Calculated properties

hybrid DFT (HSE06) run on an As vacancy near the interface of HfO2 on GaAs(110), 0.9 Å into the GaAs from interface 1, the upper (110) face of GaAs against HfO2, at a site bonded to 3 Ga + 1 Hf (remark: one site in one model; one charge is only metastable; includes a wider rearrangement of the stack; not converged with the cell's size; this method missed its lab check) finished: defect transition level (+3/+1) above EV of GaAs = -0.32 eV, energy from the +3/+1 defect transition level up to the GaAs CBM = 1.57 eV, +3/+1 trap level above the valence band edge of amorphous HfO₂ = 3.16 eV, EC − Et (+3/+1, a-HfO₂) = 2.40 eV, defect transition level (+2/+1) above EV of GaAs = -0.94 eV, energy from the +2/+1 defect transition level up to the GaAs CBM = 2.19 eV